PET-MAD-S 1.6 (machine-learned potential) run on ordered CuCl0.75Br0.25 (P3m1) finished: cell volume per atom = 20 A^3/atom
PBE run on SnSi2CGe2 (P3m1) finished: ΔE_f = 0.6 eV/atom
PBE run on SnSeO5 (Pnma) (remark: without LO-TO splitting) finished: highest optical phonon frequency at Γ = 960 cm-1
HSE06@PBE run on Cd6S3Se2Te (Cm) finished: calculated E_g^dir = 1.288 eV
PET-MAD-S 1.6 (machine-learned potential) run on PbSi7C4Ge4 (P3m1) (remark: doubtful: it includes the strain energy of another functional's geometry) finished: ΔE_f = 0.3 eV/atom
LDA run on VTi3Si8 (Cm) (remark: doubtful: it includes the strain energy of another functional's geometry) finished: ΔE_f = -0.6 eV/atom
LDA run on cubic Laves phase Al2La (Fd-3m) finished: electronic density of states near the Fermi level (within about 0.2 eV) = 0.637 states/eV per atom
r²SCAN run on MgGePBi (R3m), at p = 8 GPa (remark: doubtful) finished: electronic density of states near the Fermi level (within about 0.2 eV) = 0.291 states/eV per atom